DFT results

- RbCN in Pmmn, on the lattice of KCN: LDA mean clamped-ion dielectric constant 2.419, isotropically averaged refractive index n(λ → ∞) 1.555
- Tl2K3RbI6 in C2: PBEsol mean clamped-ion dielectric constant 3.812, isotropically averaged refractive index n(λ → ∞) 1.953
- InLiCs2Cl6 in P-3m1: PBEsol mean clamped-ion dielectric constant 2.992, isotropically averaged refractive index n(λ → ∞) 1.730, signed birefringence (nε − nω) 0.006
- Rb2SiF2Cl4 in C2/m: r2SCAN mean clamped-ion dielectric constant 2.338, isotropically averaged refractive index n(λ → ∞) 1.529
- CdLuPO in R-3m, on the lattice of LuZnPO: r2SCAN (remark: doubtful) mean clamped-ion dielectric constant 7.981, isotropically averaged refractive index n(λ → ∞) 2.825
- Cu3K2CsAs2 in R-3m: PBEsol (remark: doubtful) mean clamped-ion dielectric constant 8.331, isotropically averaged refractive index n(λ → ∞) 2.886
- ZnCd2BeTe4 in R3m: r²SCAN+D3(BJ) mean clamped-ion dielectric constant 7.468, isotropically averaged refractive index n(λ → ∞) 2.733
- double perovskite NbAlSr2O6, +1% biaxial strain in the (110) plane: r2SCAN mean clamped-ion dielectric constant 4.237, isotropically averaged refractive index n(λ → ∞) 2.058
- RbLi2PSe2S2 in Fmm2: r2SCAN mean clamped-ion dielectric constant 4.098, isotropically averaged refractive index n(λ → ∞) 2.025
- SnZn2SiP4 in I-4: PBEsol mean clamped-ion dielectric constant 11.57, isotropically averaged refractive index n(λ → ∞) 3.401
- ZrKPO5 in C2/c, on the lattice of AgZrPO5: r²SCAN+D3(BJ) mean clamped-ion dielectric constant 3.238, isotropically averaged refractive index n(λ → ∞) 1.800
- MgCdGe2P3As in P1: PBEsol (remark: doubtful) mean clamped-ion dielectric constant 11.87, isotropically averaged refractive index n(λ → ∞) 3.445
- TaInO4 in I41/a: r²SCAN+D3(BJ) mean clamped-ion dielectric constant 4.719, isotropically averaged refractive index n(λ → ∞) 2.172, signed birefringence (nε − nω) -0.091
- Na3K3Sb2AsH3 in R3: LDA (remark: doubtful) mean clamped-ion dielectric constant 6.090, isotropically averaged refractive index n(λ → ∞) 2.468
- AgAuI2 in C2/m: r2SCAN mean clamped-ion dielectric constant 4.984, isotropically averaged refractive index n(λ → ∞) 2.232
- HgAgPSe4 in Pc: r2SCAN mean clamped-ion dielectric constant 8.378, isotropically averaged refractive index n(λ → ∞) 2.894